First-principles data

Task: estimate the DFT-r2SCAN result for a B dopant on a C site in Zr<sub>2</sub>CS MAX phase (1 in every 8 substituted).
Answer: substitution energy 0.61 eV

Q: What does DFT-PBEsol give for CdZnS<sub>2</sub>(11-20) in R3m (d<sub>slab</sub> = 4.0 Å)?
A: The electron affinity is 3.75 eV.

Task: estimate the DFT-r2SCAN result for Ta<sub>6</sub>CN<sub>5</sub> in Amm2.
Answer: density of states within about 0.4 eV of the Fermi level 0.125 states/eV per atom

Task: estimate the DFT (LDA) result for the (10-11) surface of akimotoite (MgSiO3) in R-3 (11.7 Å film).
Answer: ionization potential 5.86 eV

Task: estimate the DFT-PBEsol result for Mo<sub>3</sub>TlTe<sub>3</sub> in P6<sub>3</sub>/m.
Answer: formation energy -0.27 eV/atom

Task: estimate the DFT-r2SCAN result for Ta<sub>8</sub>B<sub>3</sub>C in P422.
Answer: density 15.41 g/cm³, mean distance to the nearest neighbour 2.444 Å, lattice constant a 5.726 Å, lattice constant c 4.905 Å, mean distance from B to its 10 nearest neighbours 2.461 Å and mean distance from C to its 10 nearest neighbours 2.444 Å

Task: estimate the DFT-PBEsol result for a neutral vacant Al site (site 4 of 8) in Ti<sub>3</sub>MoAl<sub>8</sub> in Imm2 (24-atom simulation cell, with respect to the elemental phases).
Answer: formation energy 2.25 eV

Q: What does DFT-PBEsol give for InGa<sub>3</sub>P<sub>2</sub>As<sub>2</sub>(010) in Cm (d<sub>slab</sub> = 8.0 Å)?
A: The ionization potential is 5.14 eV.

Q: What does DFT (LDA) give for a Zn dopant on a Si site (next to 6 Si, 2 Ta, 1 Ti and 3 W) in TiW<sub>2</sub>TaSi<sub>4</sub> in Pmm2 (x_Zn = 6.25%)?
A: The density of states within about 0.4 eV of the Fermi level is 0.489 states/eV per atom.

Task: estimate the DFT-PBEsol result for CaZn2Sb2 in P-3m1.
Answer: density of states within about 0.4 eV of the Fermi level 0.066 states/eV per atom

Q: What does DFT-PBE give for the (001) surface of epsilon-Ti2N in P42/mnm (6.0 Å film)?
A: The work function is 3.12 eV.

Task: estimate the DFT-PBEsol result for CsCl-type RhAl(110) (d<sub>slab</sub> = 12.7 Å).
Answer: density of states within about 0.2 eV of the Fermi level 0.330 states/eV per atom